Computed values

TaS2(0001)/Bi2Se3(0001) interface; r2SCAN+rVV10; shortest nearest-neighbour distance across the interface: 3.24 Å; dipole-induced potential shift at the interface: 0.330 eV
Fe2B(101)/NbAu2(11-20) interface; r2SCAN+rVV10; work of separation: 3.71 J/m²; shortest nearest-neighbour distance across the interface: 2.28 Å; contact potential difference Φ(Fe2B) − Φ(NbAu2): -0.928 eV
YRh2(100)/orthorhombic CaSnO3(100) interface; r2SCAN+rVV10; shortest nearest-neighbour distance across the interface: 2.12 Å; dipole-induced potential shift at the interface: -1.49 eV
Cmcm ScGe2(010) on Pnma CuSbS2(001); r2SCAN+rVV10 with HSE06 band edges (remark: this method failed a lab check: a barrier's change between two metals on one substrate); n-type barrier height: 0.314 eV; p-type barrier height: 1.33 eV